Relaxed structures from a DFT study of these cases:
- a regular C-C bond with added N near the interface of SiO2 on the polar faces of 4H-SiC (model 4)
- a regular C-C bond near the interface of SiO2 on the polar faces of 4H-SiC (model 4)

They can include metastable forms and reference structures, such as a clean host or a free molecule. Learned potentials proposed many of the starting structures, and made any amorphous part.

A periodic cell (C92H8NO62Si118, charge +1), relaxed in r2SCAN:
281
Lattice="11.0972 0 0 -0.4268 11.089 0 -0.2095 -0.4619 25.8273" pbc="T T T"
C 8.878 4.116 0.649
C 10.207 9.209 0.556
C 1.638 0.388 0.713
C 9.73 1.118 0.721
C 6.706 1.913 0.694
C 0.755 3.325 0.713
C 7.169 9.959 0.686
C 4.173 10.661 0.745
C 3.761 2.57 0.832
C 5.914 4.712 0.814
C 2.938 5.529 0.782
C -0.051 6.274 0.764
C 8.037 7.028 0.793
C 5.062 7.732 0.83
C 2.175 8.556 0.768
Si 6.308 0.148 1.256
Si 0.344 1.603 1.343
Si 8.443 2.368 1.299
Si 10.586 4.564 1.341
Si 1.672 6.784 1.304
Si 9.761 7.516 1.308
Si 0.796 9.743 1.31
Si 8.912 10.454 1.255
Si 3.341 0.837 1.376
Si 2.471 3.812 1.356
Si 7.62 5.3 1.373
Si 4.637 6.002 1.363
Si 6.762 8.234 1.383
Si 5.437 3.053 1.517
Si 3.834 8.968 1.516
C 6.341 0.126 3.2
C 0.355 1.595 3.237
C 8.462 2.347 3.216
C 10.594 4.554 3.239
C 1.654 6.787 3.224
C 9.755 7.52 3.22
C 0.787 9.722 3.218
C 8.903 10.458 3.184
C 3.346 0.844 3.27
C 2.482 3.81 3.259
C 7.615 5.291 3.266
C 4.647 6.015 3.269
C 6.767 8.254 3.27
C 5.468 3.058 3.354
C 3.801 8.983 3.353
Si 9.74 1.101 3.836
Si -0.062 6.288 3.845
Si 10.174 9.235 3.845
Si 7.193 9.983 3.846
Si 1.633 0.359 3.864
Si 6.771 1.831 3.884
Si 3.751 2.571 3.91
Si 0.774 3.321 3.867
Si 8.894 4.059 3.871
Si 5.916 4.796 3.911
Si 2.923 5.539 3.864
Si 8.052 7.022 3.872
Si 5.076 7.74 3.916
Si 2.067 8.495 3.882
Si 4.22 10.725 3.894
C 9.738 1.101 5.742
C -0.068 6.281 5.745
C 10.171 9.239 5.744
C 1.635 0.363 5.759
C 6.768 1.837 5.779
C 3.766 2.576 5.791
C 0.775 3.318 5.758
C 8.893 4.055 5.765
C 5.915 4.798 5.792
C 2.92 5.54 5.759
C 8.044 7.018 5.766
C 5.063 7.752 5.795
C 2.062 8.498 5.77
C 7.187 9.984 5.752
C 4.212 10.723 5.783
Si 8.041 0.609 6.401
Si 5.06 1.351 6.415
Si 2.056 2.093 6.392
Si 10.168 2.821 6.388
Si 7.193 3.562 6.409
Si 4.2 4.307 6.393
Si 1.209 5.046 6.373
Si 9.323 5.782 6.383
Si 6.337 6.522 6.411
Si 3.346 7.262 6.395
Si 0.352 8.007 6.382
Si 8.464 8.749 6.379
Si 5.487 9.486 6.406
Si 2.497 10.225 6.389
Si 10.592 10.964 6.372
C 11.018 -0.118 8.269
C 8.033 0.612 8.307
C 5.06 1.348 8.321
C 2.062 2.102 8.289
C 10.166 2.819 8.297
C 7.193 3.564 8.315
C 4.205 4.303 8.285
C 1.209 5.043 8.268
C 9.318 5.782 8.282
C 6.323 6.522 8.304
C 3.343 7.258 8.293
C 0.35 8.009 8.283
C 8.456 8.752 8.279
C 5.481 9.487 8.317
C 2.496 10.227 8.289
Si 1.631 0.375 8.874
Si 9.734 1.093 8.926
Si 6.765 1.847 8.95
Si 3.778 2.585 8.902
Si 0.771 3.33 8.9
Si 8.904 4.061 8.927
Si 5.906 4.792 8.919
Si 2.918 5.522 8.888
Si -0.069 6.272 8.885
Si 8.031 7.021 8.889
Si 5.045 7.761 8.926
Si 2.066 8.496 8.896
Si 10.162 9.252 8.886
Si 7.19 9.981 8.938
Si 4.197 10.712 8.94
C 1.624 0.384 10.746
C 9.723 1.087 10.836
C 3.778 2.58 10.802
C 0.758 3.331 10.804
C 8.91 4.068 10.838
C 5.903 4.788 10.818
C 2.92 5.502 10.778
C -0.061 6.272 10.767
C 8.027 7.026 10.761
C 5.038 7.765 10.829
C 2.067 8.491 10.782
C 10.165 9.259 10.77
C 7.184 9.987 10.848
C 6.766 1.855 10.864
C 4.189 10.713 10.871
Si 9.751 7.519 11.328
Si 3.309 0.872 11.384
Si 0.332 1.596 11.395
Si 2.471 3.77 11.384
Si 7.617 5.306 11.407
Si 4.616 6.027 11.41
Si 1.653 6.749 11.373
Si 6.76 8.257 11.437
Si 0.786 9.744 11.35
Si 6.338 0.133 11.501
Si 8.485 2.349 11.493
Si 5.474 3.071 11.486
Si 10.607 4.589 11.486
Si 3.743 8.979 11.495
Si 8.892 10.444 11.513
C 9.769 7.524 13.147
C 1.71 6.685 13.224
C 0.83 9.782 13.196
C 3.293 1.032 13.319
C 0.322 1.591 13.256
C 2.508 3.612 13.334
C 7.64 5.333 13.286
C 4.609 6.02 13.286
C 6.771 8.251 13.333
C 6.344 0.155 13.405
C 8.544 2.366 13.415
C 5.625 3.093 13.467
C 10.636 4.626 13.501
C 3.727 9.004 13.472
C 8.903 10.408 13.549
C 3.384 2.461 13.714
Si 8.128 7.056 13.83
Si 1.578 0.379 13.86
Si 5.95 4.892 13.901
Si 2.94 5.445 13.899
Si 5.077 7.729 13.95
Si 9.782 1.086 14.009
Si 0.741 3.266 13.969
Si 8.879 4.136 14.035
Si 0.006 6.489 13.954
Si 1.903 8.429 13.952
Si 10.338 9.104 13.954
Si 4.185 10.793 14.01
Si 6.887 1.85 14.059
Si 7.118 9.942 14.083
N 4.488 2.743 14.466
H 4.358 3.518 15.111
C 0.377 8.025 15.17
O 8.441 7.01 15.443
O 1.481 0.439 15.505
O 5.737 4.976 15.527
O 2.855 5.353 15.526
O 10.048 1.171 15.642
O 0.827 3.008 15.604
O 5.343 7.54 15.566
O 4.217 10.684 15.642
O 7.065 1.897 15.678
O 8.602 4.383 15.652
O 6.737 9.873 15.704
Si 0.449 1.519 16.195
H 0.377 8.079 16.252
Si 8.466 5.78 16.509
Si 5.628 6.262 16.541
Si 5.425 10.224 16.641
Si 2.91 5.485 17.145
Si 6.76 1.849 17.265
O 7.062 6.083 17.326
O 9.802 5.757 17.398
O 5.567 2.902 17.545
O 1.454 6.095 17.518
O 4.309 6.274 17.483
O 6.223 0.376 17.591
O 0.568 1.45 17.773
O 4.864 9.187 17.771
O 3.222 4.096 17.907
Si -0.007 6.217 18.246
O 8.036 2.012 18.254
O -0.328 7.774 18.573
Si 4.509 3.423 18.654
O 10.51 10.386 19.161
Si 0.252 0.877 19.254
Si 4.588 9.604 19.334
O 3.937 -0.289 19.472
O 3.81 2.251 19.463
O 0.064 5.239 19.551
Si -0.004 8.954 19.636
O 5.422 4.309 19.676
O 10.138 1.785 19.843
Si 8.518 1.97 19.82
O 1.597 9.009 19.772
O 5.976 9.995 20.002
O 1.611 0.955 20.122
Si 3.23 0.962 20.197
O 2.257 6.467 20.229
O 4.044 8.349 20.206
O 7.94 3.38 20.416
Si 2.539 8.017 20.638
O 7.968 0.758 20.756
Si 1.097 5.45 20.765
Si 6.453 3.886 20.873
O 8.266 9.272 20.941
O -0.512 8.475 21.097
Si 7.075 10.338 21.096
O 1.828 4.151 21.404
O 5.81 2.593 21.593
O 8.574 6.743 21.727
O 3.659 1.079 21.763
Si 9.158 8.25 21.804
O 6.538 5.138 21.886
O 0.403 6.17 22.038
O 2.15 8.205 22.215
Si 4.582 2.158 22.527
O 6.55 10.064 22.606
Si 7.489 6.104 22.757
Si 2.454 4.366 22.907
O 3.797 3.507 22.961
Si 1.393 7.017 23.04
O 2.62 5.947 23.309
O 6.634 7.374 23.383
O 9.185 8.555 23.41
Si 6.244 8.941 23.739
O 5.209 1.532 23.892
O 8.237 5.175 23.898
O 4.637 9.029 23.955
O 2.967 -0.345 24.146
O 0.989 1.429 24.111
O 7.652 2.547 24.053
O 10.119 3.254 24.096
O 1.474 3.923 24.087
O -0.021 10.054 24.076
O 0.33 7.46 24.18
Si 10.373 8.674 24.517
Si 8.65 3.73 24.581
Si 1.468 0.002 24.681
Si 0.47 2.844 24.692
Si 6.271 2.273 24.866
Si 3.462 9.624 24.878
O 7.036 9.462 25.058
O 5.736 3.833 25.223
O 2.449 8.326 25.206
H 9.526 0.668 25.448
H 2.766 5.077 25.518
H -0.264 5.795 25.496
H 7.787 6.566 25.529
H 3.618 2.121 25.566
H 4.793 7.276 25.564

A periodic cell (C92H8NO62Si118, charge +2, net moment 1 μB), relaxed in r2SCAN:
281
Lattice="11.0972 0 0 -0.4268 11.089 0 -0.2095 -0.4619 25.8273" pbc="T T T"
C 10.214 9.209 0.549
C 8.881 4.12 0.641
C 1.644 0.39 0.704
C 9.736 1.123 0.711
C 6.711 1.918 0.686
C 0.758 3.327 0.705
C 7.176 9.959 0.664
C 4.182 10.665 0.736
C 3.765 2.574 0.822
C 5.92 4.71 0.797
C 2.945 5.532 0.772
C -0.047 6.276 0.754
C 8.043 7.032 0.783
C 5.067 7.734 0.82
C 2.187 8.56 0.75
Si 8.919 10.462 1.25
Si 6.311 0.159 1.252
Si 0.347 1.609 1.338
Si 8.447 2.375 1.292
Si 2.47 3.817 1.349
Si 10.588 4.567 1.336
Si 1.673 6.789 1.298
Si 9.766 7.523 1.304
Si 0.796 9.751 1.307
Si 3.342 0.843 1.371
Si 7.626 5.308 1.367
Si 4.638 6.009 1.361
Si 6.765 8.241 1.376
Si 5.437 3.054 1.512
Si 3.841 8.979 1.513
C 6.348 0.128 3.192
C 0.361 1.596 3.229
C 8.468 2.348 3.208
C 10.6 4.556 3.232
C 1.659 6.79 3.214
C 9.761 7.521 3.212
C 0.793 9.723 3.21
C 8.909 10.46 3.176
C 3.353 0.846 3.262
C 5.473 3.059 3.346
C 2.487 3.811 3.251
C 7.62 5.294 3.258
C 4.653 6.016 3.261
C 6.773 8.257 3.261
C 3.808 8.986 3.346
Si 9.748 1.101 3.837
Si -0.054 6.286 3.845
Si 10.182 9.233 3.846
Si 7.202 9.983 3.847
Si 1.642 0.36 3.864
Si 6.78 1.831 3.883
Si 3.759 2.571 3.911
Si 0.782 3.32 3.867
Si 8.902 4.058 3.87
Si 5.924 4.794 3.912
Si 2.932 5.537 3.864
Si 8.06 7.02 3.872
Si 5.086 7.739 3.916
Si 2.076 8.493 3.884
Si 4.229 10.725 3.896
C 9.743 1.102 5.737
C -0.062 6.283 5.739
C 10.177 9.241 5.738
C 7.193 9.985 5.747
C 1.641 0.364 5.754
C 6.773 1.839 5.773
C 3.771 2.577 5.786
C 0.781 3.319 5.753
C 8.898 4.058 5.758
C 5.92 4.8 5.787
C 2.926 5.542 5.752
C 8.049 7.02 5.761
C 5.069 7.754 5.79
C 2.068 8.5 5.765
C 4.219 10.725 5.778
Si 8.048 0.609 6.403
Si 5.067 1.351 6.417
Si 2.063 2.093 6.395
Si 10.174 2.822 6.389
Si 7.2 3.563 6.411
Si 4.207 4.306 6.397
Si 1.215 5.046 6.375
Si 9.33 5.783 6.384
Si 6.344 6.521 6.415
Si 3.353 7.263 6.397
Si 0.359 8.007 6.385
Si 8.47 8.75 6.382
Si 5.494 9.487 6.411
Si 2.504 10.226 6.393
Si 10.6 10.965 6.375
C 11.025 -0.116 8.268
C 8.039 0.612 8.302
C 5.066 1.348 8.317
C 2.067 2.102 8.286
C 10.17 2.82 8.29
C 7.199 3.566 8.311
C 4.211 4.301 8.283
C 1.215 5.045 8.262
C 9.323 5.784 8.277
C 6.328 6.523 8.302
C 3.35 7.26 8.287
C 0.356 8.01 8.28
C 8.461 8.753 8.275
C 5.485 9.489 8.317
C 2.501 10.228 8.287
Si 1.638 0.377 8.881
Si 9.739 1.096 8.928
Si 3.784 2.583 8.907
Si 0.774 3.331 8.9
Si 8.909 4.064 8.929
Si 5.911 4.793 8.926
Si 2.925 5.526 8.889
Si -0.064 6.273 8.888
Si 8.036 7.022 8.892
Si 5.05 7.762 8.931
Si 2.072 8.497 8.9
Si 10.166 9.253 8.889
Si 7.195 9.983 8.941
Si 4.2 10.714 8.947
Si 6.771 1.848 8.95
C 1.631 0.383 10.753
C 9.728 1.089 10.832
C 3.786 2.574 10.803
C 0.762 3.331 10.793
C 8.916 4.072 10.835
C 5.909 4.787 10.82
C 2.929 5.504 10.769
C -0.054 6.272 10.764
C 8.031 7.027 10.758
C 5.043 7.765 10.828
C 2.073 8.491 10.781
C 10.168 9.258 10.767
C 7.189 9.988 10.845
C 6.772 1.856 10.857
C 4.191 10.715 10.877
Si 9.756 7.518 11.33
Si 3.312 0.874 11.403
Si 0.336 1.599 11.396
Si 2.476 3.775 11.373
Si 7.622 5.308 11.416
Si 4.623 6.026 11.42
Si 1.661 6.746 11.375
Si 6.764 8.258 11.44
Si 0.788 9.74 11.353
Si 6.343 0.135 11.496
Si 8.491 2.355 11.485
Si 5.481 3.072 11.491
Si 10.615 4.589 11.487
Si 3.747 8.976 11.5
Si 8.897 10.446 11.515
C 9.774 7.517 13.146
C 1.724 6.673 13.221
C 0.82 9.759 13.193
C 0.322 1.591 13.254
C 2.551 3.606 13.283
C 7.648 5.342 13.289
C 4.621 6.028 13.293
C 6.776 8.257 13.331
C 6.338 0.167 13.396
C 3.25 0.995 13.374
C 8.545 2.38 13.405
C 5.616 3.144 13.47
C 10.657 4.618 13.5
C 3.73 8.997 13.477
C 8.906 10.414 13.546
C 3.385 2.436 13.707
Si 8.134 7.057 13.832
Si 1.548 0.348 13.867
Si 5.956 4.905 13.937
Si 2.964 5.427 13.908
Si 9.781 1.097 14.008
Si 6.897 1.866 14.031
Si 0.777 3.258 13.967
Si 8.89 4.149 14.039
Si 0.018 6.482 13.952
Si 5.085 7.728 13.96
Si 1.902 8.414 13.953
Si 10.338 9.091 13.958
Si 4.182 10.769 14.003
Si 7.123 9.948 14.077
N 4.477 2.769 14.436
H 4.76 2.038 15.085
C 0.38 8.014 15.171
O 8.444 7.017 15.444
O 1.436 0.399 15.51
O 2.837 5.374 15.523
O 10.031 1.207 15.639
O 0.868 2.99 15.597
O 5.774 5.004 15.551
O 5.346 7.56 15.576
O 4.24 10.734 15.642
O 7.012 1.903 15.659
O 8.607 4.39 15.654
O 6.743 9.879 15.695
Si 0.442 1.517 16.197
H 0.385 8.062 16.252
Si 8.468 5.79 16.516
Si 5.639 6.281 16.558
Si 5.443 10.231 16.642
Si 2.916 5.485 17.139
Si 6.772 1.855 17.266
O 7.076 6.114 17.348
O 9.812 5.758 17.392
O 5.553 2.875 17.542
O 1.463 6.1 17.526
O 4.311 6.28 17.486
O 6.268 0.371 17.595
O 0.564 1.453 17.774
O 4.859 9.198 17.762
O 3.22 4.101 17.914
O 8.054 2.042 18.239
Si -0.001 6.216 18.244
Si 4.506 3.424 18.648
O -0.328 7.771 18.577
O 10.511 10.387 19.161
Si 0.254 0.877 19.254
Si 4.586 9.605 19.328
O 3.942 -0.282 19.468
O 3.81 2.26 19.474
O 0.064 5.234 19.548
Si -0.002 8.955 19.632
O 5.433 4.306 19.662
O 10.144 1.788 19.846
Si 8.526 1.981 19.811
O 1.6 9.01 19.769
O 5.976 9.987 19.997
O 1.613 0.954 20.123
Si 3.23 0.965 20.195
O 2.259 6.464 20.235
O 4.044 8.35 20.201
O 7.949 3.387 20.416
Si 2.54 8.016 20.632
O 7.963 0.764 20.735
Si 1.097 5.444 20.759
Si 6.458 3.888 20.861
O 8.271 9.28 20.939
O -0.505 8.479 21.099
Si 7.078 10.345 21.08
O 1.829 4.147 21.405
O 5.821 2.594 21.589
O 8.575 6.747 21.719
O 3.66 1.08 21.764
Si 9.161 8.254 21.793
O 6.538 5.138 21.882
O 0.4 6.162 22.036
O 2.152 8.206 22.212
Si 4.587 2.162 22.513
O 6.553 10.073 22.598
Si 7.489 6.108 22.743
Si 2.465 4.368 22.899
O 3.812 3.515 22.956
Si 1.394 7.012 23.025
O 2.621 5.948 23.311
O 6.638 7.377 23.382
O 9.185 8.552 23.406
Si 6.25 8.945 23.719
O 5.209 1.536 23.887
O 8.235 5.184 23.895
O 7.66 2.55 24.049
O 4.644 9.028 23.955
O 2.971 -0.339 24.141
O 0.976 1.426 24.105
O 10.127 3.273 24.09
O 1.499 3.914 24.092
O -0.014 10.049 24.071
O 0.339 7.456 24.179
Si 10.38 8.668 24.5
Si 8.655 3.74 24.565
Si 1.469 0.003 24.666
Si 0.476 2.849 24.678
Si 6.275 2.275 24.85
Si 3.469 9.631 24.864
O 7.036 9.476 25.05
O 5.747 3.84 25.218
O 2.448 8.336 25.204
H 9.533 0.672 25.438
H 2.771 5.081 25.509
H -0.258 5.797 25.487
H 7.796 6.566 25.518
H 3.623 2.123 25.555
H 4.798 7.278 25.555

A periodic cell (C92H8NO62Si118, charge +2, net moment 1 μB), relaxed in r2SCAN:
281
Lattice="11.0972 0 0 -0.4268 11.089 0 -0.2095 -0.4619 25.8273" pbc="T T T"
C 10.216 9.208 0.549
C 8.882 4.117 0.64
C 1.646 0.388 0.704
C 9.738 1.121 0.711
C 6.711 1.915 0.687
C 0.76 3.325 0.705
C 7.177 9.957 0.665
C 4.183 10.662 0.736
C 3.767 2.571 0.823
C 5.921 4.707 0.798
C 2.947 5.529 0.772
C -0.045 6.273 0.754
C 8.046 7.029 0.782
C 5.068 7.73 0.82
C 2.188 8.556 0.752
Si 8.921 10.46 1.25
Si 6.312 0.156 1.253
Si 0.349 1.607 1.338
Si 8.448 2.372 1.293
Si 2.472 3.814 1.35
Si 10.589 4.565 1.335
Si 1.675 6.786 1.298
Si 9.768 7.521 1.303
Si 0.798 9.75 1.307
Si 3.344 0.841 1.371
Si 7.628 5.304 1.367
Si 4.64 6.006 1.361
Si 6.767 8.238 1.375
Si 5.439 3.052 1.513
Si 3.842 8.976 1.513
C 6.351 0.126 3.192
C 0.364 1.594 3.229
C 8.471 2.346 3.208
C 10.602 4.553 3.232
C 1.662 6.787 3.214
C 9.764 7.519 3.212
C 0.797 9.722 3.21
C 8.912 10.458 3.175
C 3.356 0.844 3.262
C 5.476 3.057 3.347
C 2.49 3.809 3.252
C 7.623 5.291 3.258
C 4.656 6.013 3.261
C 6.776 8.254 3.26
C 3.811 8.984 3.346
Si 9.752 1.099 3.837
Si -0.051 6.284 3.845
Si 10.186 9.231 3.845
Si 7.205 9.98 3.846
Si 1.645 0.358 3.865
Si 6.783 1.829 3.884
Si 3.762 2.569 3.912
Si 0.785 3.318 3.868
Si 8.906 4.055 3.87
Si 5.927 4.792 3.912
Si 2.935 5.535 3.864
Si 8.064 7.018 3.871
Si 5.089 7.736 3.914
Si 2.079 8.492 3.884
Si 4.232 10.723 3.896
C 9.748 1.101 5.736
C -0.059 6.281 5.739
C 10.181 9.24 5.737
C 7.198 9.983 5.744
C 1.645 0.364 5.754
C 6.777 1.836 5.774
C 3.774 2.576 5.787
C 0.785 3.318 5.755
C 8.903 4.055 5.758
C 5.923 4.797 5.787
C 2.929 5.54 5.753
C 8.053 7.018 5.759
C 5.073 7.751 5.787
C 2.071 8.499 5.764
C 4.223 10.723 5.777
Si 8.054 0.606 6.401
Si 5.069 1.35 6.418
Si 2.067 2.092 6.399
Si 10.18 2.82 6.392
Si 7.205 3.56 6.41
Si 4.21 4.304 6.397
Si 1.219 5.044 6.377
Si 9.334 5.78 6.383
Si 6.348 6.519 6.412
Si 3.357 7.261 6.395
Si 0.363 8.005 6.384
Si 8.475 8.748 6.38
Si 5.5 9.484 6.406
Si 2.507 10.225 6.392
Si 10.604 10.964 6.375
C -0.068 -0.117 8.266
C 8.048 0.609 8.3
C 5.069 1.348 8.319
C 2.072 2.103 8.291
C 10.178 2.819 8.296
C 7.204 3.563 8.309
C 4.214 4.301 8.284
C 1.219 5.044 8.265
C 9.327 5.781 8.276
C 6.333 6.52 8.299
C 3.354 7.26 8.285
C 0.36 8.008 8.278
C 8.468 8.75 8.273
C 5.494 9.484 8.306
C 2.506 10.227 8.284
Si 1.642 0.376 8.883
Si 9.747 1.094 8.932
Si 6.779 1.842 8.943
Si 3.786 2.585 8.916
Si 0.782 3.332 8.913
Si 8.914 4.061 8.93
Si 5.915 4.79 8.919
Si 2.928 5.527 8.89
Si -0.061 6.272 8.888
Si 8.041 7.021 8.888
Si 5.055 7.76 8.925
Si 2.075 8.498 8.897
Si 10.172 9.253 8.888
Si 7.201 9.979 8.936
Si 4.21 10.707 8.937
C 1.64 0.386 10.748
C 9.739 1.089 10.838
C 6.786 1.844 10.847
C 3.794 2.58 10.822
C 0.774 3.336 10.813
C 8.92 4.067 10.835
C 5.915 4.784 10.818
C 2.932 5.509 10.768
C -0.054 6.272 10.764
C 8.036 7.026 10.755
C 5.049 7.761 10.823
C 2.075 8.493 10.778
C 10.174 9.26 10.765
C 7.197 9.984 10.841
C 4.207 10.703 10.849
Si 9.759 7.521 11.327
Si 3.336 0.859 11.397
Si 0.35 1.6 11.412
Si 2.49 3.788 11.408
Si 7.629 5.308 11.406
Si 4.624 6.025 11.411
Si 1.661 6.75 11.368
Si 6.768 8.257 11.434
Si 0.794 9.748 11.354
Si 6.348 0.126 11.488
Si 8.497 2.348 11.491
Si 5.502 3.054 11.46
Si 10.614 4.59 11.495
Si 3.752 8.977 11.487
Si 8.903 10.445 11.514
C 9.769 7.528 13.142
C 1.705 6.685 13.217
C 0.82 9.773 13.196
C 3.277 0.973 13.303
C 0.326 1.594 13.273
C 2.416 3.643 13.338
C 7.647 5.347 13.279
C 4.614 6.014 13.288
C 6.772 8.254 13.327
C 6.344 0.16 13.394
C 8.534 2.373 13.417
C 5.613 3.102 13.43
C 10.613 4.634 13.505
C 3.727 9 13.466
C 8.903 10.409 13.542
N 3.271 2.398 13.801
Si 8.133 7.065 13.828
Si 1.585 0.362 13.883
Si 5.98 4.916 13.917
Si 2.932 5.463 13.909
Si 5.08 7.729 13.95
Si 1.895 8.428 13.95
Si 9.784 1.083 14.014
Si 0.709 3.282 14.009
Si 8.872 4.149 14.04
Si -0.001 6.49 13.954
Si 10.337 9.102 13.953
Si 4.179 10.783 13.997
Si 6.894 1.839 14.063
C 4.385 3.024 14.146
Si 7.122 9.944 14.077
H 4.241 3.664 15.016
C 0.373 8.021 15.169
O 8.442 7.017 15.439
O 1.465 0.436 15.524
O 5.789 5.005 15.537
O 2.848 5.414 15.533
O 10.028 1.16 15.648
O 0.781 3.016 15.637
O 5.343 7.554 15.566
O 4.233 10.73 15.631
O 7.02 1.906 15.678
O 8.59 4.391 15.654
O 6.736 9.881 15.695
Si 0.43 1.515 16.209
H 0.376 8.073 16.251
Si 8.47 5.791 16.513
Si 5.645 6.285 16.554
Si 5.429 10.237 16.636
Si 2.914 5.516 17.154
Si 6.747 1.859 17.276
O 7.078 6.115 17.344
O 9.817 5.76 17.384
O 5.531 2.89 17.535
O 1.463 6.132 17.533
O 4.325 6.286 17.492
O 6.242 0.375 17.598
O 0.55 1.445 17.786
O 4.85 9.201 17.756
O 3.211 4.121 17.91
Si -0.006 6.226 18.248
O 8.023 2.045 18.258
O -0.349 7.774 18.589
Si 4.49 3.432 18.652
O 10.493 10.388 19.178
Si 0.239 0.877 19.266
Si 4.58 9.614 19.322
O 3.934 -0.275 19.466
O 3.786 2.269 19.472
O 0.067 5.235 19.544
Si -0.013 8.958 19.642
O 5.424 4.308 19.666
Si 8.511 1.982 19.824
O 1.59 9.01 19.768
O 10.128 1.791 19.854
O 5.971 9.992 19.992
O 1.6 0.953 20.134
Si 3.217 0.968 20.196
O 2.261 6.467 20.233
O 4.038 8.357 20.195
O 7.939 3.389 20.431
Si 2.536 8.02 20.629
O 7.953 0.764 20.749
Si 1.1 5.446 20.757
Si 6.447 3.892 20.869
O 8.262 9.275 20.94
O -0.51 8.482 21.111
Si 7.069 10.341 21.082
O 1.834 4.15 21.403
O 5.803 2.601 21.595
O 8.573 6.746 21.726
O 3.652 1.081 21.764
Si 9.155 8.254 21.8
O 6.527 5.144 21.886
O 0.402 6.163 22.033
O 2.151 8.209 22.21
Si 4.574 2.16 22.522
O 6.544 10.066 22.598
Si 7.486 6.105 22.748
Si 2.456 4.372 22.903
O 3.794 3.504 22.979
Si 1.394 7.016 23.024
O 2.622 5.952 23.31
O 6.639 7.373 23.392
O 9.179 8.556 23.412
Si 6.248 8.94 23.724
O 5.205 1.53 23.889
O 8.236 5.175 23.894
O 7.655 2.544 24.048
O 4.642 9.019 23.957
O 2.971 -0.346 24.139
O 1 1.433 24.105
O 10.12 3.25 24.09
O 1.473 3.936 24.088
O -0.021 10.058 24.073
O 0.336 7.462 24.175
Si 10.378 8.673 24.501
Si 8.653 3.731 24.565
Si 1.472 0.004 24.666
Si 0.475 2.848 24.678
Si 6.272 2.27 24.851
Si 3.468 9.626 24.865
O 7.034 9.478 25.05
O 5.747 3.836 25.219
O 2.447 8.332 25.205
H 9.535 0.67 25.438
H 2.774 5.078 25.509
H -0.255 5.795 25.486
H 7.799 6.563 25.518
H 3.624 2.121 25.556
H 4.799 7.275 25.555
